Compound, Space group, System, Theory, Remark, Result
Li2BrI, Cm, "(010) surface, 10.8 Å film", r2SCAN+D3(BJ)-ATM, -, calculated band gap 5.15 eV
Ta4V3, P6/mmm, "neutral Vac_Ta center (15-fold site), supercell of 28 atoms, under vanadium-rich conditions", PET-OMAD-S (machine-learned potential), -, formation energy E_f 3.91 eV
Sr3Ag8In3, C2/m, "neutral V_In center (next to 6 Ag and 2 In), 28 atoms/cell", r2SCAN, -, DOS within ~0.4 eV of EF 0.416 states/eV per atom
6R-tantalum diselenide, R3m, "Hf_Ta center (site 2 of 2), Hf doping level: 5.56%", r2SCAN+rVV10, -, "cell parameter a 3.482 Å; c 37.98 Å; doped-site bond distance d_avg, averaged over the 6 nearest neighbours 2.647 Å; relative change in mean atomic volume 0.779 %"
Ca3Pt8In, R3m, -, r2SCAN+SOC, -, DOS within ~0.4 eV of EF 0.456 states/eV per atom
CaAu2GaAl, P4/nmm, "neutral V_Au center (4-fold site), vs. pure elements, 30 atoms/cell", r2SCAN+D3(BJ), -, formation energy E_f 1.22 eV
Ag4Zn5, -, "slab cut parallel to the (100) plane, roughly 8 Å in thickness, a {110} face of the cubic parent, outermost silver substituted with copper", PBEsol, -, average nearest-neighbor distance ⟨dNN⟩ 2.615 Å; separation of the outermost nuclei along the surface normal 6.488 Å; distance from a substituted site to the nearest host atom in the film 2.623 Å
Y2Ni3Cu, P63/mmc, "neutral Y vacancy, 36-atom cell, from the pure elements", PBEsol, -, formation energy E_f 0.64 eV
TiTaSi, P31m, "neutral Ta_Ti center, 27 atoms/cell", r2SCAN+SOC, -, DOS within ~0.4 eV of EF 0.760 states/eV per atom
YPd4Ga8, C2/m, "neutral V_Ga center (14-fold site), vs. pure elements, 26 atoms/cell", MACE-MPA-0 (machine-learned potential), -, formation energy E_f 0.79 eV
MgHg2Te3, P3m1, "neutral V_Te center (site 1 of 6), 48 atoms/cell", B3LYP, -, calculated largest Eg near the Fermi energy 1.109 eV; calculated energy gap between occupied and unoccupied states 1.109 eV
YFeGe, I4/mmm, "Sn substituting for Ge, 1 in 10", r2SCAN, doubtful: it relaxed to a cell whose proportions differ from the given one's by over 8%, DOS within ~0.4 eV of EF 0.612 states/eV per atom; degree of spin polarisation around EF -33.53 %; M_tot per cell 21.03 μB; highest spin moment of any atom 2.849 μB